DFT results

triclinic Bi8Li6O24 in No. 2 by r²SCAN+rVV10 -> density 7.10 g/cm³, energy above competing phases 132 meV/atom, cohesive energy 3.75 eV/atom
PdAlGe2Ir2Te3 in P21/c by r²SCAN+rVV10 -> density 9.44 g/cm³, energy above competing phases 106 meV/atom, cohesive energy 4.73 eV/atom
Ti6Co8Be15 in Fm-3m by r2SCAN -> density 4.94 g/cm³, energy above competing phases 21 meV/atom, cohesive energy 4.52 eV/atom, states at Fermi level 0.64 per eV per atom
monoclinic PbO2 (lead dioxide) in No. 10 by r2SCAN -> density 8.43 g/cm³, energy above competing phases 88 meV/atom, cohesive energy 3.71 eV/atom, states at Fermi level 0.04 per eV per atom; vs observed: PbO2 (P42/mnm): density 9.37 g/cm³ (298 K); PbO2 (rutile, P42/mnm): cohesive energy 232.3 kcal/mol
Ca3AlP3 in P63/m by r2SCAN -> density 2.20 g/cm³, energy above competing phases 92 meV/atom, cohesive energy 4.05 eV/atom
orthorhombic In10Sc2Sn5Zr3 in No. 22 by r2SCAN -> density 7.68 g/cm³, cohesive energy 3.58 eV/atom, states at Fermi level 0.298 per eV per atom
tetragonal CCaHfLaN2OY in No. 129 by r2SCAN -> density 6.96 g/cm³, energy above competing phases 118 meV/atom, cohesive energy 6.40 eV/atom, states at Fermi level 0.04 per eV per atom
AgCu3I4 in P-43m by r2SCAN -> density 5.73 g/cm³, energy above competing phases 29 meV/atom, cohesive energy 2.66 eV/atom
orthorhombic FeMn2Rh4Sb in No. 59 by r2SCAN -> density 9.90 g/cm³, energy above competing phases 25 meV/atom, cohesive energy 4.86 eV/atom, states at Fermi level 0.27 per eV per atom
tetragonal GeLi2Te4Zn in No. 121 by r²SCAN+rVV10 -> density 4.75 g/cm³, energy above competing phases 31 meV/atom, cohesive energy 2.94 eV/atom
BaZn4S5 in P213 by r²SCAN+rVV10 -> density 4.26 g/cm³, energy above competing phases 118 meV/atom, cohesive energy 3.59 eV/atom
tetragonal RhSr in No. 141 by r2SCAN -> density 5.80 g/cm³, energy above competing phases 8 meV/atom, cohesive energy 3.85 eV/atom, states at Fermi level 0.53 per eV per atom